| formula | symmetry | system | theory | remark | result |
|---|---|---|---|---|---|
| Zr4Zn2In5 | P2/m | Hg substituting for Zn, 16.7% Hg | DFT-PBEsol | - | density of states within about 0.4 eV of the Fermi energy 0.492 states/eV per atom |
| AgBaPdSr | #216 | - | HSEsol | - | density of states within about 0.4 eV of the Fermi energy 0.469 states/eV per atom |
| NiO | #166 | As_O, site fraction 1/14 | DFT-r2SCAN | - | total spin moment per cell 1 μB; largest on-site spin moment 1.565 μB |
| F7In3Se | #156 | - | r²SCAN+D3(BJ) | - | heat of formation -2.36 eV/atom |
| NbW3S3Se5 | Pm | neutral Nb interstitial, 24-atom cell | HSE12s | doubtful: the cells may differ in a second way, such as a distortion that only some of them made, so their differences needn't come from the stated change | density of states within about 0.4 eV of the Fermi energy 0.219 states/eV per atom |
| Ag3Cd3Mg2 | #187 | In_Cd, site fraction 1/9 | DFT-r2SCAN | - | lattice parameter along the a axis 6.108 Å; length of lattice vector c 4.757 Å; average nearest-neighbor distance at the 12-coordinate dopant site 3.022 Å; ΔV/V (per-atom volumes) 0.754 % |
| Ag3As2FrRb2 | #166 | Si_As, site fraction 1/8 | RS-DDH | doubtful: the k-mesh, or the interpolation on it, may be too coarse | calculated largest spacing between adjacent energy levels near the Fermi level 0.722 eV; calculated ε(lowest unoccupied) − ε(highest occupied) 0.722 eV |
| GeHf2 | #140 | - | SevenNet-l3i5 (machine-learned potential) | - | mean atomic volume 19.4 Å^3/atom |
| B2Fe4Nb | - | (100) film, roughly 8 angstroms thick, using the ordered phase's crystallographic axes, outermost iron atoms replaced by cobalt | DFT-PBEsol | - | ⟨dNN⟩ 2.036 Å; thickness excluding van der Waals radii 6.746 Å; distance from a substituent to the closest unsubstituted atom of the slab 2.048 Å |
| β-AgMgSb | #129 | - | HISS | - | density of states within about 0.4 eV of the Fermi energy 0.092 states/eV per atom |
| CdIn7Se8 | P-6m2 | close pair | r²SCAN+D3(BJ) | doubtful | binding energy Eb of the defect pair (negative for attraction) -0.559 eV |
| CdHgMgS3 | #44 | (010) surface plane, 8.2 Å thick | DFT-HSE06 | - | ⟨dNN⟩ 2.449 Å; z_max − z_min of the slab's atomic positions 6.561 Å; minimum distance between any two atoms 2.375 Å |